1. free pair of neutral argon and tantalum atoms, lowest electronic state found, spin-unrestricted: scalar-relativistic r²SCAN net number of unpaired spins (0.7 Å apart) 3, net number of unpaired spins (0.8 Å apart) 3, net number of unpaired spins (0.9 Å apart) 1, net number of unpaired spins (1 Å apart) 1, net number of unpaired spins (1.1 Å apart) 1, net number of unpaired spins (1.2 Å apart) 1
2. free pair of neutral beryllium and barium atoms, lowest electronic state found, spin-unrestricted: scalar-relativistic PBE0 (remark: unlike r2SCAN's) net number of unpaired spins (0.2 Å apart) 2
3. free pair of neutral hafnium and bismuth atoms, lowest electronic state found, spin-unrestricted: scalar-relativistic r²SCAN (remark: spin-contaminated, so the true ground state's may differ) net number of unpaired spins (1.5 Å apart) 1, net number of unpaired spins (1.6 Å apart) 1, net number of unpaired spins (1.8 Å apart) 1
4. free pair of neutral rubidium and bismuth atoms, lowest electronic state found, spin-unrestricted: scalar-relativistic r²SCAN net number of unpaired spins (2.6 Å apart) 2, net number of unpaired spins (2.8 Å apart) 2, net number of unpaired spins (3 Å apart) 2
5. free pair of neutral osmium and platinum atoms, lowest electronic state found, spin-unrestricted: scalar-relativistic LDA (remark: unlike r2SCAN's) net number of unpaired spins (1 Å apart) 2, net number of unpaired spins (1.2 Å apart) 0.00, net number of unpaired spins (1.8 Å apart) 2
6. an isolated pair of neutral Xe and Cs atoms, lowest electronic state found, spin-unrestricted: scalar-relativistic LDA (remark: unlike r2SCAN's) net number of unpaired spins (0.8 Å apart) 3, net number of unpaired spins (1.1 Å apart) 1, net number of unpaired spins (1.3 Å apart) 1
7. an isolated pair of neutral K and Cu atoms, lowest electronic state found, spin-unrestricted: scalar-relativistic r²SCAN net number of unpaired spins (0.2 Å apart) 2, net number of unpaired spins (0.25 Å apart) 0.00, net number of unpaired spins (0.3 Å apart) 0.00, net number of unpaired spins (0.35 Å apart) 0.00, net number of unpaired spins (0.4 Å apart) 2, net number of unpaired spins (0.45 Å apart) 2
8. an isolated pair of neutral Mg and Si atoms, lowest electronic state found, spin-unrestricted: scalar-relativistic PBE0 (remark: unlike r2SCAN's) net number of unpaired spins (0.15 Å apart) 0.00
9. free pair of neutral lithium and bismuth atoms, lowest electronic state found, spin-unrestricted: scalar-relativistic r²SCAN net number of unpaired spins (0.125 Å apart) 0.00, net number of unpaired spins (0.15 Å apart) 0.00, net number of unpaired spins (0.2 Å apart) 0.00, net number of unpaired spins (0.25 Å apart) 0.00, net number of unpaired spins (0.3 Å apart) 0.00, net number of unpaired spins (0.35 Å apart) 0.00
10. free pair of neutral palladium and tellurium atoms, lowest electronic state found, spin-unrestricted: scalar-relativistic ωB97M-V (remark: unlike r2SCAN's) net number of unpaired spins (0.5 Å apart) 2
11. free pair of neutral copper and osmium atoms, lowest electronic state found, spin-unrestricted: scalar-relativistic CCSD(T) (remark: unlike r2SCAN's) net number of unpaired spins (1.5 Å apart) 1
12. an isolated pair of neutral Cu and Y atoms, lowest electronic state found, spin-unrestricted: scalar-relativistic r²SCAN net number of unpaired spins (0.25 Å apart) 0.00, net number of unpaired spins (0.3 Å apart) 0.00, net number of unpaired spins (0.35 Å apart) 0.00, net number of unpaired spins (0.4 Å apart) 0.00, net number of unpaired spins (0.45 Å apart) 0.00, net number of unpaired spins (0.5 Å apart) 0.00